Computed values

| compound | space group | method | frequency ω of the strongest infrared-active mode [cm^-1] | integrated IR intensity (strongest peak) [km/mol] | total integrated IR intensity [km/mol] | maximum polar LO phonon wavenumber [cm^-1] |
|---|---|---|---|---|---|---|
| hexagonal CuEr3GeS7 | P6_3, No. 173 | r2SCAN | 239 | 1542 | 4330 | 433 |
| tetragonal SnHfMnO6 | P4_2nm, No. 102 | r2SCAN+U and HSE06 | 443 | 2800 | 10480 | 762 |